Simulation summary

r2SCAN meta-GGA predicts that sodium hopping between interstitial positions in pentatitanium trisilicide in P6<sub>3</sub>/mcm, #193 has a magnetic moment of the sodium atom in the minimum-energy configuration of 0.0 Bohr magnetons, a ground-state relaxation volume of 17.6 Å3, a nearest sodium-titanium separation in the lowest-energy state of 2.55 Å and a nearest sodium-silicon separation in the lowest-energy state of 3.14 Å. r2SCAN meta-GGA predicts that sodium hopping between interstitial positions in tungsten disilicide in I4/mmm, #139 has a magnetic moment of the sodium atom in the minimum-energy configuration of 0.0 Bohr magnetons, a ground-state relaxation volume of 22.8 Å3, a nearest sodium-silicon separation in the lowest-energy state of 2.22 Å and a nearest sodium-tungsten separation in the lowest-energy state of 2.50 Å.